DFT results

r2SCAN meta-GGA gives Ba2AgAu2 (space group Immm, orthorhombic) an imaginary part of the dielectric constant due to interband transitions at 3 eV of 5.9 and an imaginary part of the dielectric constant due to interband transitions at 5 eV of 5.0.

r2SCAN meta-GGA predicts that Zr4FeCo3 (space group I4/mmm, tetragonal) has a resistivity × MFP, worst axis of 13.3 ×10⁻¹⁶ Ω m² and a spin polarization of the current of 47 %.